Calculated properties

MgZn2Se3 (space group Cc) / AMSET without the carriers' screening of phonons (r2SCAN's bands fitted to HSE06's, with spin-orbit coupling) / Fröhlich scattering fraction for electrons in the impurity-free crystal at 900 K 96 % / thermoelectric power factor (PF) anisotropy ratio, best/worst axis, with electron doping optimised for the best axis (AMSET, T = 900 K) 1.0 / maximum n-type power factor along the best axis at 900 K (AMSET) 4.5 μW/(cm K²) / electrical conductivity at an electron concentration of 10¹⁹ cm⁻³ and 900 K (AMSET) 83 S/cm / electron mobility at n = 10¹⁹ cm⁻³ and 900 K (AMSET) 52 cm²/Vs
monoclinic zinc tungstate / AMSET without the carriers' screening of phonons (r2SCAN's bands fitted to HSE06's, with spin-orbit coupling) / Fröhlich scattering fraction for electrons in the impurity-free crystal at 900 K 99 % / thermoelectric power factor (PF) anisotropy ratio, best/worst axis, with electron doping optimised for the best axis (AMSET, T = 900 K) 1.6 / maximum n-type power factor along the best axis at 900 K (AMSET) 2.1 μW/(cm K²) / electrical conductivity at an electron concentration of 10¹⁹ cm⁻³ and 900 K (AMSET) 2 S/cm / electron mobility at n = 10¹⁹ cm⁻³ and 900 K (AMSET) 1 cm²/Vs
Lu2WO6 (space group P2/c) / AMSET without the carriers' screening of phonons (r2SCAN's bands fitted to HSE06's, with spin-orbit coupling) / Fröhlich scattering fraction for electrons in the impurity-free crystal at 900 K 98 % / thermoelectric power factor (PF) anisotropy ratio, best/worst axis, with electron doping optimised for the best axis (AMSET, T = 900 K) 2.3 / maximum n-type power factor along the best axis at 900 K (AMSET) 1.0 μW/(cm K²) / electrical conductivity at an electron concentration of 10¹⁹ cm⁻³ and 900 K (AMSET) 0.00 S/cm / electron mobility at n = 10¹⁹ cm⁻³ and 900 K (AMSET) 0.0 cm²/Vs
In2AlP3 (space group I-4m2) / AMSET without the carriers' screening of phonons (r2SCAN's bands fitted to HSE06's, with spin-orbit coupling) / Fröhlich scattering fraction for electrons in the impurity-free crystal at 900 K 92 % / thermoelectric power factor (PF) anisotropy ratio, best/worst axis, with electron doping optimised for the best axis (AMSET, T = 900 K) 2.3 / maximum n-type power factor along the best axis at 900 K (AMSET) 52.3 μW/(cm K²) / electrical conductivity at an electron concentration of 10¹⁹ cm⁻³ and 900 K (AMSET) 107 S/cm / electron mobility at n = 10¹⁹ cm⁻³ and 900 K (AMSET) 67 cm²/Vs
gallium monoxide (GaO) (space group Imm2) / AMSET without the carriers' screening of phonons (r2SCAN's bands fitted to HSE06's, with spin-orbit coupling) / Fröhlich scattering fraction for electrons in the impurity-free crystal at 900 K 94 % / thermoelectric power factor (PF) anisotropy ratio, best/worst axis, with electron doping optimised for the best axis (AMSET, T = 900 K) 1.5 / maximum n-type power factor along the best axis at 900 K (AMSET) 4.2 μW/(cm K²) / electrical conductivity at an electron concentration of 10¹⁹ cm⁻³ and 900 K (AMSET) 30 S/cm / electron mobility at n = 10¹⁹ cm⁻³ and 900 K (AMSET) 19 cm²/Vs
Ga8O5(BO4)(BO3)3 (space group Cm) / AMSET without the carriers' screening of phonons (r2SCAN's bands fitted to HSE06's, with spin-orbit coupling) / Fröhlich scattering fraction for electrons in the impurity-free crystal at 900 K 98 % / thermoelectric power factor (PF) anisotropy ratio, best/worst axis, with electron doping optimised for the best axis (AMSET, T = 900 K) 1.2 / maximum n-type power factor along the best axis at 900 K (AMSET) 2.2 μW/(cm K²) / electrical conductivity at an electron concentration of 10¹⁹ cm⁻³ and 900 K (AMSET) 11 S/cm / electron mobility at n = 10¹⁹ cm⁻³ and 900 K (AMSET) 7 cm²/Vs
In7AlP8 (space group F-43m) / AMSET without the carriers' screening of phonons (r2SCAN's bands fitted to HSE06's, with spin-orbit coupling) / Fröhlich scattering fraction for electrons in the impurity-free crystal at 900 K 96 % / thermoelectric power factor (PF) anisotropy ratio, best/worst axis, with electron doping optimised for the best axis (AMSET, T = 900 K) 1.0 / maximum n-type power factor along the best axis at 900 K (AMSET) 11.4 μW/(cm K²) / electrical conductivity at an electron concentration of 10¹⁹ cm⁻³ and 900 K (AMSET) 304 S/cm / electron mobility at n = 10¹⁹ cm⁻³ and 900 K (AMSET) 190 cm²/Vs
In4Se3S (space group Cm), temperature: 900, bands: hse06, carriers: electrons, doping: 19 / AMSET without the carriers' screening of phonons (r2SCAN's bands fitted to HSE06's, with spin-orbit coupling) / Fröhlich scattering fraction for electrons in the impurity-free crystal at 900 K 93 % / intrinsic electron–polar-phonon scattering rate at 900 K 85.8 per ps / Seebeck coefficient calculated with AMSET at 900 K and an electron concentration of 10¹⁹ cm⁻³ -206 μV/K
uranyl divanadate (U2V2O11) (space group P2_1/c) / AMSET without the carriers' screening of phonons (r2SCAN's bands fitted to HSE06's, with spin-orbit coupling) / Fröhlich scattering fraction for electrons in the impurity-free crystal at 900 K 94 % / thermoelectric power factor (PF) anisotropy ratio, best/worst axis, with electron doping optimised for the best axis (AMSET, T = 900 K) 3.3 / maximum n-type power factor along the best axis at 900 K (AMSET) 1.1 μW/(cm K²) / electrical conductivity at an electron concentration of 10¹⁹ cm⁻³ and 900 K (AMSET) 0.00 S/cm / electron mobility at n = 10¹⁹ cm⁻³ and 900 K (AMSET) 0.0 cm²/Vs
Cu2Zn3Sb4O16 (space group P1) / AMSET without the carriers' screening of phonons (r2SCAN's bands fitted to HSE06's, with spin-orbit coupling) / Fröhlich scattering fraction for electrons in the impurity-free crystal at 900 K 89 % / thermoelectric power factor (PF) anisotropy ratio, best/worst axis, with electron doping optimised for the best axis (AMSET, T = 900 K) 3.1 / maximum n-type power factor along the best axis at 900 K (AMSET) 0.3 μW/(cm K²) / electrical conductivity at an electron concentration of 10¹⁹ cm⁻³ and 900 K (AMSET) 0.00 S/cm / electron mobility at n = 10¹⁹ cm⁻³ and 900 K (AMSET) 0.0 cm²/Vs
BaBi2O6 (space group P-31m) / AMSET without the carriers' screening of phonons (r2SCAN's bands fitted to HSE06's, with spin-orbit coupling) / Fröhlich scattering fraction for electrons in the impurity-free crystal at 900 K 98 % / thermoelectric power factor (PF) anisotropy ratio, best/worst axis, with electron doping optimised for the best axis (AMSET, T = 900 K) 2.0 / maximum n-type power factor along the best axis at 900 K (AMSET) 2.2 μW/(cm K²) / electrical conductivity at an electron concentration of 10¹⁹ cm⁻³ and 900 K (AMSET) 8 S/cm / electron mobility at n = 10¹⁹ cm⁻³ and 900 K (AMSET) 5 cm²/Vs
HgBeSe2 (space group I-42d) / AMSET without the carriers' screening of phonons (r2SCAN's bands fitted to HSE06's, with spin-orbit coupling) / Fröhlich scattering fraction for electrons in the impurity-free crystal at 900 K 97 % / thermoelectric power factor (PF) anisotropy ratio, best/worst axis, with electron doping optimised for the best axis (AMSET, T = 900 K) 1.6 / maximum n-type power factor along the best axis at 900 K (AMSET) 3.8 μW/(cm K²) / electrical conductivity at an electron concentration of 10¹⁹ cm⁻³ and 900 K (AMSET) 61 S/cm / electron mobility at n = 10¹⁹ cm⁻³ and 900 K (AMSET) 38 cm²/Vs
lutetium tellurate (Lu2TeO6) (space group P4_2/mnm) / AMSET without the carriers' screening of phonons (r2SCAN's bands fitted to HSE06's, with spin-orbit coupling) / Fröhlich scattering fraction for electrons in the impurity-free crystal at 900 K 97 % / thermoelectric power factor (PF) anisotropy ratio, best/worst axis, with electron doping optimised for the best axis (AMSET, T = 900 K) 1.2 / maximum n-type power factor along the best axis at 900 K (AMSET) 2.7 μW/(cm K²) / electrical conductivity at an electron concentration of 10¹⁹ cm⁻³ and 900 K (AMSET) 4 S/cm / electron mobility at n = 10¹⁹ cm⁻³ and 900 K (AMSET) 3 cm²/Vs
Sc2MoO6 (space group P4_2/mnm) / AMSET without the carriers' screening of phonons (r2SCAN's bands fitted to HSE06's, with spin-orbit coupling) / Fröhlich scattering fraction for electrons in the impurity-free crystal at 900 K 99 % / thermoelectric power factor (PF) anisotropy ratio, best/worst axis, with electron doping optimised for the best axis (AMSET, T = 900 K) 1.6 / maximum n-type power factor along the best axis at 900 K (AMSET) 2.8 μW/(cm K²) / electrical conductivity at an electron concentration of 10¹⁹ cm⁻³ and 900 K (AMSET) 1 S/cm / electron mobility at n = 10¹⁹ cm⁻³ and 900 K (AMSET) 1 cm²/Vs
inverse spinel magnesium indium oxide (space group Imma) / AMSET without the carriers' screening of phonons (r2SCAN's bands fitted to HSE06's, with spin-orbit coupling) / Fröhlich scattering fraction for electrons in the impurity-free crystal at 900 K 99 % / thermoelectric power factor (PF) anisotropy ratio, best/worst axis, with electron doping optimised for the best axis (AMSET, T = 900 K) 1.0 / maximum n-type power factor along the best axis at 900 K (AMSET) 2.8 μW/(cm K²) / electrical conductivity at an electron concentration of 10¹⁹ cm⁻³ and 900 K (AMSET) 29 S/cm / electron mobility at n = 10¹⁹ cm⁻³ and 900 K (AMSET) 18 cm²/Vs
Ba2ZnSi2O7 (space group C2/c) / AMSET without the carriers' screening of phonons (r2SCAN's bands fitted to HSE06's, with spin-orbit coupling) / Fröhlich scattering fraction for electrons in the impurity-free crystal at 900 K 99 % / thermoelectric power factor (PF) anisotropy ratio, best/worst axis, with electron doping optimised for the best axis (AMSET, T = 900 K) 1.2 / maximum n-type power factor along the best axis at 900 K (AMSET) 1.8 μW/(cm K²) / electrical conductivity at an electron concentration of 10¹⁹ cm⁻³ and 900 K (AMSET) 8 S/cm / electron mobility at n = 10¹⁹ cm⁻³ and 900 K (AMSET) 5 cm²/Vs